Calculated properties

crystal; symmetry; case; theory; remark; N_unpaired (q = +1); N_unpaired (q = 0)
Sr3Ta6Si4O26; P-62m; W_{Ta}; r²SCAN with HSE06 band edges; further charges may be stable; 0.00; 1